DFT results

Calculations on half-Heusler HoAuSn(110) with an orthorhombic Ba5Sb4(201) overlayer, fit 2 with r2SCAN+rVV10 yield a work of separation of 1.50 J m-2, a shortest interfacial contact distance of 2.78 angstrom and an interfacial dipole of -1.77 eV.